{"formula": "Ba3InSe4Cl", "sg": "I4/mcm", "case": "(211) surface", "xc": "DFT (r2SCAN)", "surface energy γ [J m-2]": 0.46}
{"formula": "SrNdAlO4", "sg": "I4mm", "case": "(100) surface", "xc": "DFT (r2SCAN)", "surface energy γ [J m-2]": 1.46}
{"formula": "rhombohedral Ba₄O₆Zr (101̄0)", "sg": "R3̄c", "xc": "DFT (r2SCAN)", "surface energy γ [J m-2]": 0.76}
{"formula": "Li2TaN2F", "sg": "Pmmn", "case": "(001) surface", "xc": "r2SCAN+rVV10", "surface energy γ [J m-2]": 0.75}